Computed values

| formula | system | functional | remark | segregation energy from a substitutional site in bulk Cu (negative if bound) [eV] |
|---|---|---|---|---|
| fcc Cu symmetric tilt Σ5 (210)/[001] GB with Ag solute | most open Cu substitutional site, solute coverage 1/0.86 nm⁻² | r2SCAN meta-GGA | this method missed its lab check | -0.59 |